Calculated properties

compound & space group & method & remark & enthalpy of formation [eV per atom] & lab value \\
\hline
NaOsF6 (sodium osmium fluoride) & R-3 & HSE & - & -2.19 & - \\
Sr-Pt-Al compound SrPtAl2 & R3m & RPA@r2SCAN & - & -0.77 & - \\
Ca-Pd-Sn-Pb compound Ca3Pd6SnPb2 & Immm & GGA-PBEsol & - & -0.61 & - \\
Cu3Au-type PdCu3 & - & mBEEF & - & -0.12 & - \\
Ca-Zn-Al compound Ca2Zn3Al & Cm & r2SCAN+SOC & - & -0.33 & - \\
Sb3Se2 & R-3m & LDA & - & -0.12 & - \\
CaMg2Ga2 & I4/mmm & PET-OMat-S (machine-learned potential) & - & -0.31 & - \\
BaPt3Ni2 & P6/mmm & HSE & - & -0.42 & - \\
SbAlPAs & R3m & HSE & - & -0.07 & - \\
ordered In0.6Ga0.4P & Imm2 & r²SCAN & - & -0.42 & - \\
Sn4SiGe3 & Pmm2 & rSCAN & doubtful: it includes the strain energy of another functional's geometry & 0.11 & - \\
Sc2H2IBr3 & P3m1 & LDA & - & -1.74 & - \\
Sn7STe6 & R-3m & WC & doubtful: it includes the strain energy of another functional's geometry & -0.36 & - \\
Ta-Rh compound TaRh3 & P6_3/mmc & vdW-DF3-opt1 & - & -0.60 & - \\
Sc-Ti-Ir compound Sc2Ti3Ir & R-3m & HSE & - & -0.40 & - \\
AgCu2GaO4 & I-42m & GGA-PBEsol & - & -0.77 & - \\
Pd-Cu-In compound PdCu4In & F-43m & GGA-PBEsol & - & -0.10 & - \\
BaCa2P2 & P-3m1 & r²SCAN & - & -1.35 & - \\
Mg2GeZn2O5 & R3m & GGA-PBEsol & - & -1.74 & - \\
Ag-Ga-Al compound AgGaAl5 & P4/mmm & MACE-MPA-0 (machine-learned potential) & - & 0.06 & - \\
CdHgZn2Te4 (cadmium mercury zinc telluride) & R3m & rSCAN & doubtful: it includes the strain energy of another functional's geometry & -0.44 & - \\
Ba3Mg4O7 & Immm & GGA-PBEsol & - & -2.26 & - \\
low-temperature orthorhombic sodium cyanide & Pmmn & PET-OMat-S (machine-learned potential) & - & -0.27 & NaCN (Fm-3m): formation enthalpy = -20.91 kcal/mol (298 K) \\
Zr2MoSi6 & C222 & GGA-PBEsol & - & -0.61 & - \\